First-principles data

* Tb2Zr2O7 [Fd-3m]: r2SCAN formation energy -3.80 eV/atom
* ordered AgI1.5Br0.5 (011) surface [#2]: r²SCAN+rVV10 surface energy 0.26 J/m2
* Ti3Ni4As4 [P-43m]: r2SCAN volume 15.6 Å³/atom
* Cu4Nb5Si4 (321) surface [#87]: r2SCAN surface energy 2.33 J/m2
* monoclinic yttrium sesquioxide: HSE06 computed least direct gap 5.82 eV, computed band gap with spin-orbit coupling 5.60 eV [measured: Y2O3 (Ia-3): band gap = 5.6 eV (approximate value)]
* HgZr3O (001) surface [#63]: r2SCAN surface energy 1.74 J/m2
* C6H4P4N2F8 [#2]: r²SCAN+D4 formation energy -1.10 eV/atom
* LiSi3P3 [#55]: r2SCAN volume 21.1 Å³/atom